Simulation summary

Compound	Space group	Functional	Bulk modulus K [GPa]
lithium barium niobium oxide LiBa2NbO6	Fm-3m, #225	SOGGA	89